Calculated properties

According to optB88-vdW, trigonal Hf$_{3}$Se$_{4}$Te$_{2}$ (P3m1, #156) has a formation energy of -1.19 eV per atom.
At the PBEsol level, Ba2LuZrO6 (C2/m) shows a formation energy of -3.11 eV per atom.
According to r²SCAN, Sc2RuCo (P4/mmm) has a formation energy of -0.43 eV per atom.
According to r2SCAN+D3(BJ), LuHOSe (P21/m) (remark: doubtful: it includes the strain energy of another functional's geometry) has a formation energy of -2.15 eV per atom.
At the PET-MAD-S 1.6 (machine-learned potential) level, In2Ga4PAs5 (Pmm2) shows a formation energy of -0.42 eV per atom.
According to LDA, orthorhombic LaNi$_{4}$Ge (Cmmm, #65) has a formation energy of -0.50 eV per atom.
According to r²SCAN, CNTi$_{3}$W (Imm2) has a formation energy of -0.88 eV per atom.
At the MS1 level, V2Pt2S6TeSe (Cm) (remark: doubtful: it includes the strain energy of another functional's geometry) shows a formation energy of -0.57 eV per atom.
According to LDA, orthorhombic SnAs$_{3}$ (Pmm2, #25) has a formation energy of 0.02 eV per atom.
At the r²SCAN level, cubic HfAuZn$_{2}$ (Fm-3m, #225) shows a formation energy of -0.20 eV per atom.
At the SevenNet-0 (machine-learned potential) level, Ta4CO3 (Pm-3m) shows a formation energy of -0.90 eV per atom.
At the r²SCAN level, tetragonal RbClF (I4/mmm, #139) shows a formation energy of -2.00 eV per atom.
According to HSE06, V2Ag5Au3 (Amm2) has a formation energy of -0.02 eV per atom.
According to HSE06, tetragonal Au$_{5}$Ni (P4/mmm, #123) has a formation energy of 0.06 eV per atom.
At the r²SCAN level, monoclinic TlRbBi$_{2}$S$_{4}$ (C2, #5) shows a formation energy of -0.67 eV per atom.
According to PBEsol, BaPbHgO2Br2 (Cm) has a formation energy of -1.53 eV per atom.